DFT results

r2SCAN+rVV10 gives a surface Ni atom (bonded to H and 9 Ni, and to N of the adsorbate; 0.2 Å above the adsorbate-free surface's top heavy atom) beside the adsorbed product of the step N2H4 → NHNH2* + H* (N2H4 dissociates at a bond to H) on uncovered (111) face of nickel (adsorbed at an areal density of 1.20/nm²) (remark: the product may have lower forms) a bond length Ni-H of 1.71 Å, a shortest bond length Ni-Ni of 2.44 Å, a longest bond length Ni-Ni of 2.57 Å and a bond length Ni-N (to the adsorbate) of 1.95 Å.
r2SCAN+rVV10 predicts that a surface Ni atom (bonded to H and 4 Si, and to Si of the adsorbate; 0.1 Å above the adsorbate-free surface's top heavy atom) beside intact adsorbed SiH2(NHtBu)2 on clean NiSi(010) (Pnma setting, b the shortest axis) (adsorbed at an areal density of 0.44/nm²) (remark: the thin slab distorts; the surface is metastable, as it has a lower form) has a bond length Ni-H of 1.62 Å, a shortest bond length Ni-Si of 2.27 Å, a longest bond length Ni-Si of 2.42 Å and a bond length Ni-Si (to the adsorbate) of 2.32 Å.